Computed values

gallium nitride (GaN) (space group P63/mmc) by r2SCAN → shear modulus 93 GPa, Young's modulus 234 GPa; vs experiment: GaN (P63mc): shear modulus 118 GPa, Young's modulus 290 GPa